Computed values

crystal & symmetry & case & method & average DOS within approximately ±0.2 eV of the Fermi level [states/eV per atom] \\
\hline
NbSiSe & P4/nmm & two-dimensional (2D) nanosheet, 1L nanosheet & DFT (LDA) & 0.417 \\
K$_{2}$NbCl$_{2}$Br$_{4}$(110) surface & C2/m & 11.7 Å slab & DFT-r2SCAN & 1.206 \\
Au$_{4}$CuGa & Cmmm & - & AM05 & 0.296 \\
Ni2As & Fm-3m & (111) surface, 9.3 Å film & DFT (LDA) & 0.798 \\